Calculated properties

CoYGe [P4/nmm] was studied in DFT-r2SCAN, where its elastic constant (C11) equals 179 GPa, its elastic constant (C12) equals 26.1 GPa, its elastic constant (C13) equals 60.4 GPa, its elastic constant (C33) equals 153 GPa, its elastic constant (C44) equals 48.3 GPa and its elastic constant (C66) equals 71.7 GPa. Within r2SCAN+rVV10, AgGaTe2 [R3m] is found to have an elastic constant (C11) of 60.5 GPa, an elastic constant (C12) of 44.6 GPa, an elastic constant (C13) of 33.3 GPa, an elastic constant (C33) of 73.4 GPa, an elastic constant (C44) of 12.7 GPa and an elastic constant (C14) of -4.0 GPa. Within r2SCAN+rVV10, C₁₈H₃₂N₈O₂ [P-1] is found to have an elastic constant (C45) of -0.9 GPa, an elastic constant (C46) of 0.4 GPa and an elastic constant (C56) of -0.4 GPa. Within DFT-r2SCAN, LiK₃P₂O₇ [C222₁] is found to have an elastic constant (C44) of 22.7 GPa, an elastic constant (C55) of 24.7 GPa and an elastic constant (C66) of 27.2 GPa. Within DFT-r2SCAN, Ga₂TiSc [P4/mmm] is found to have an elastic constant (C11) of 147 GPa, an elastic constant (C12) of 75.4 GPa, an elastic constant (C13) of 77.1 GPa, an elastic constant (C33) of 164 GPa, an elastic constant (C44) of 93.9 GPa and an elastic constant (C66) of 61.5 GPa. HfFe6Ga6 [Immm] was studied in DFT-r2SCAN, where its elastic constant (C44) equals 53.7 GPa, its elastic constant (C55) equals 89.3 GPa and its elastic constant (C66) equals 61.5 GPa. (NH₄)₂Zn₂P₆O₁₈·8H₂O [P-1] was studied in r2SCAN+rVV10, where its elastic constant (C24) equals 6.2 GPa, its elastic constant (C25) equals 0.7 GPa, its elastic constant (C26) equals -4.6 GPa, its elastic constant (C34) equals -0.8 GPa, its elastic constant (C35) equals -0.4 GPa and its elastic constant (C36) equals 3.1 GPa. Within r2SCAN+rVV10, C₁₂H₂₅Cl₃CuN₄ [R3] is found to have an elastic constant (C11) of 30.1 GPa, an elastic constant (C12) of 13.1 GPa, an elastic constant (C13) of 6.4 GPa, an elastic constant (C33) of 87.6 GPa, an elastic constant (C44) of 5.5 GPa and an elastic constant (C14) of -0.5 GPa. Within DFT-r2SCAN, Y₄O [Pm-3m] is found to have an elastic constant (C11) of 71.3 GPa, an elastic constant (C12) of 52.2 GPa and an elastic constant (C44) of 54.9 GPa. Within DFT-r2SCAN, WO₅Te [Cc] is found to have an elastic constant (C46) of -11.1 GPa. thulium tritelluride [Cmcm] was studied in r2SCAN+rVV10, where its elastic constant (C11) equals 106 GPa, its elastic constant (C12) equals 12.1 GPa, its elastic constant (C13) equals 75.2 GPa, its elastic constant (C22) equals 61.0 GPa, its elastic constant (C23) equals 10.9 GPa and its elastic constant (C33) equals 110 GPa. Pd₄Ti₃ [I4/mmm] was studied in DFT-r2SCAN, where its elastic constant (C11) equals 176 GPa, its elastic constant (C12) equals 175 GPa, its elastic constant (C13) equals 137 GPa, its elastic constant (C33) equals 221 GPa, its elastic constant (C44) equals 77.8 GPa and its elastic constant (C66) equals 92.1 GPa. Within DFT-r2SCAN, caesium metaborate [R-3c] is found to have an elastic constant (C11) of 50.1 GPa, an elastic constant (C12) of 31.2 GPa, an elastic constant (C13) of 21.8 GPa, an elastic constant (C33) of 23.7 GPa, an elastic constant (C44) of 8.5 GPa and an elastic constant (C14) of -1.0 GPa. Within DFT-r2SCAN, CoMn [Pm-3m] is found to have an elastic constant (C11) of 325 GPa, an elastic constant (C12) of 146 GPa and an elastic constant (C44) of 144 GPa. NiY₆I₁₀ [P-1] was studied in r2SCAN+rVV10, where its elastic constant (C11) equals 47.7 GPa, its elastic constant (C12) equals 9.9 GPa, its elastic constant (C13) equals 10.0 GPa, its elastic constant (C22) equals 50.2 GPa, its elastic constant (C23) equals 10.7 GPa and its elastic constant (C33) equals 44.4 GPa. Ni₂La₂Ge [Immm] was studied in DFT-r2SCAN, where its elastic constant (C44) equals 17.0 GPa, its elastic constant (C55) equals 23.1 GPa and its elastic constant (C66) equals 37.1 GPa. Within DFT-r2SCAN, LiYbF4 [I41/a] is found to have an elastic constant (C16) of 12.6 GPa. Mg5ZrZn6 [Cmmm] was studied in DFT-r2SCAN, where its elastic constant (C11) equals 135 GPa, its elastic constant (C12) equals 10.2 GPa, its elastic constant (C13) equals 58.1 GPa, its elastic constant (C22) equals 121 GPa, its elastic constant (C23) equals 59.2 GPa and its elastic constant (C33) equals 78.8 GPa. Within DFT-r2SCAN, InPdSr₂O₆ [P2₁/c] is found to have an elastic constant (C46) of 2.2 GPa. Within DFT-r2SCAN, Ga₄Ru₃Ni [Pmmm] is found to have an elastic constant (C44) of 95.4 GPa, an elastic constant (C55) of 99.7 GPa and an elastic constant (C66) of 121 GPa. Sc4Rh3Pt [R-3m] was studied in DFT-r2SCAN (remark: elastically unstable), where its elastic constant (C11) equals 204 GPa, its elastic constant (C12) equals 136 GPa, its elastic constant (C13) equals 112 GPa, its elastic constant (C33) equals 229 GPa, its elastic constant (C44) equals 17.7 GPa and its elastic constant (C14) equals -29.5 GPa. Within DFT-r2SCAN, Sn₂Zr [P6₂22] is found to have an elastic constant (C11) of 192 GPa, an elastic constant (C12) of 42.5 GPa, an elastic constant (C13) of 41.7 GPa, an elastic constant (C33) of 247 GPa and an elastic constant (C44) of 48.3 GPa. Within DFT-r2SCAN, SnP₄ [P2₁/c] is found to have an elastic constant (C46) of 5.8 GPa. Au₂ScY [Amm2] was studied in DFT-r2SCAN (remark: elastically unstable), where its elastic constant (C44) equals -1.5 GPa, its elastic constant (C55) equals 33.8 GPa and its elastic constant (C66) equals 52.0 GPa. ZnMgLa₆ [I4/mmm] was studied in DFT-r2SCAN, where its elastic constant (C11) equals 53.6 GPa, its elastic constant (C12) equals 13.6 GPa, its elastic constant (C13) equals 26.2 GPa, its elastic constant (C33) equals 40.8 GPa, its elastic constant (C44) equals 31.7 GPa and its elastic constant (C66) equals 19.9 GPa. KCu2NbS4 [Ama2] was studied in DFT-r2SCAN, where its elastic constant (C44) equals 6.0 GPa, its elastic constant (C55) equals 8.2 GPa and its elastic constant (C66) equals 7.4 GPa. Within r2SCAN+U, LaCuFeO₆ [P1] is found to have an elastic constant (C45) of 3.5 GPa, an elastic constant (C46) of -2.5 GPa and an elastic constant (C56) of 1.1 GPa. Within DFT-r2SCAN, Al₁₂MnMg₁₆ [Cm] is found to have an elastic constant (C11) of 109 GPa, an elastic constant (C12) of 28.9 GPa, an elastic constant (C13) of 27.7 GPa, an elastic constant (C22) of 93.1 GPa, an elastic constant (C23) of 43.0 GPa and an elastic constant (C33) of 93.8 GPa. Within DFT-r2SCAN, Li2CuO2 [C2/m] is found to have an elastic constant (C11) of 124 GPa, an elastic constant (C12) of 41.1 GPa, an elastic constant (C13) of 63.3 GPa, an elastic constant (C22) of 295 GPa, an elastic constant (C23) of 71.4 GPa and an elastic constant (C33) of 215 GPa. Sn₂Pd₃Sb [Cmcm] was studied in DFT-r2SCAN, where its elastic constant (C44) equals 61.9 GPa, its elastic constant (C55) equals 61.3 GPa and its elastic constant (C66) equals 17.5 GPa. WNb₃Se₈ [Cm] was studied in r2SCAN+rVV10, where its elastic constant (C46) equals -9.9 GPa. K3(B12H12)Br [R-3m] was studied in DFT-r2SCAN, where its elastic constant (C11) equals 31.5 GPa, its elastic constant (C12) equals 12.9 GPa, its elastic constant (C13) equals 11.8 GPa, its elastic constant (C33) equals 28.2 GPa, its elastic constant (C44) equals 15.5 GPa and its elastic constant (C14) equals 2.9 GPa.